compound & symmetry & case & theory & remark & result \\
\hline
In6As5N & P31m & -0.5% biaxial strain in the (10-10) plane & r²SCAN+D4 & - & energy relative to the unstrained cell 0.427 meV/atom; mean in-plane stress, positive in tension -0.578 GPa \\
tetragonal NbIn3 & I4/mmm & - & DFT-r2SCAN & - & density of states within about 0.2 eV of the Fermi level 0.172 states/eV per atom; mean Fermi velocity 3.096 10⁵ m/s \\
tetragonal BeCuAuSiSe4 & I-4 & - & DFT-PBEsol & - & elastic Debye temperature 243.1 K \\
Zr3InN & Pmmm & - & PET-OMAD-S (machine-learned potential) & - & bulk modulus 113 GPa \\
trigonal Zn6SeS5 & P31m & - & PET-OMat-S (machine-learned potential) & - & volume 20.8 Å³/atom \\
hexagonal Zr2Zn2GaGe & P-6m2 & - & DFT-PBEsol & - & volume 16.7 Å³/atom \\
rhombohedral ordered Cd0.25Mg0.75Se & R-3m & - & DD-RSH-CAM & - & theoretical smallest direct gap 2.642 eV \\
monoclinic Sr2SnO4 (strontium orthostannate) & P2_1/m & - & DFT-r2SCAN & - & density 4.758 g/cm³; mean distance to the nearest neighbour 2.093 Å; lattice constant a 6.136 Å; lattice constant b 6.213 Å; lattice constant c 6.932 Å; β of the conventional cell 109.0 ° \\
Hf2PtS5Se & P3m1 & +2% uniaxial strain along [1-100] & PET-MAD-S 1.6+D3(BJ) (machine-learned potential) & - & energy relative to the unstrained cell 3.581 meV/atom; uniaxial stress, positive in tension 2.714 GPa \\
Al3BN3P & P3m1 & on the lattice of Ga3BN3P & DFT-r2SCAN & - & theoretical smallest direct gap 1.539 eV \\
monoclinic K4AuI2Cl & P2/m & - & mTASK & doubtful & electron effective mass 0.89 m_e \\
cubic Pd7Co & Fm-3m & - & optB86b-vdW+SOC & - & density of states within about 0.2 eV of the Fermi level 1.751 states/eV per atom; largest spin moment on one atom 2.131 μB; largest orbital moment on one atom, in size 0.153 μB \\